Computed values

- elementary step NHN* + * → N2* + H* on Ru(10-15): rev-vdW-DF2 (remark: not checked against measurements) ΔEr (each adsorbed species calculated separately) -0.23 eV
- reaction Al(N(CH3)2)(CH3)2* → Al(CH3)2* + N(CH3)2* on Mo(321): rev-vdW-DF2 (remark: this method puts whole depositions too far uphill) ΔEr (each adsorbed species calculated separately) -0.64 eV